DFT results

Ca2AlSi(010) surface (Amm2), 11.1 Å thick film by PET-OMat-S (machine-learned potential) → specific surface energy 0.8 J m⁻²
Mn6CN2(11-20) surface (P-31m), 9.4 Å thick film by HSE06 (remark: doubtful: it includes the strain energy of another functional's geometry) → specific surface energy 1.2 J m⁻²
Cs2PbF2Cl2 (I4/mmm), (100) surface, 4.9 Å film by r²SCAN+SOC (remark: doubtful: it includes the strain energy of another functional's geometry) → specific surface energy 0.2 J m⁻²
NbMnRuIr(110) surface (F-43m), 4.4 Å thick film by PBEsol → specific surface energy 2.4 J m⁻²
Y6AsSe5(010) surface (C2/m), 12.1 Å thick film by HSE12s (remark: doubtful: it includes the strain energy of another functional's geometry) → specific surface energy 0.9 J m⁻²
IrCo2Al4(0001) surface (R-3m), 12.9 Å thick film by PET-OMat-S (machine-learned potential) → specific surface energy 1.6 J m⁻²
Ni3InAl2 (P4/mmm), (101) surface, 11.1 Å film by HSE06 (remark: doubtful: it includes the strain energy of another functional's geometry) → specific surface energy 1.9 J m⁻²
ScPtIn2(001) surface (Cmcm), 7.6 Å thick film by HSE06 (remark: doubtful: it includes the strain energy of another functional's geometry) → specific surface energy 1.3 J m⁻²
Sc4Zn(101) surface (I4/mmm), 9.6 Å thick film by r2SCAN → specific surface energy 1.5 J m⁻²
Ti3InN(100) surface (C2/m), 13.3 Å thick film by PBEsol → specific surface energy 1.8 J m⁻²
ordered Cs0.2Rb0.8F(010) surface (C2/m), 8.0 Å thick film by HSE06 → specific surface energy 0.3 J m⁻²
Ca4Ir (I41/amd), (001) surface, 4.0 Å film by r2SCAN → specific surface energy 0.5 J m⁻²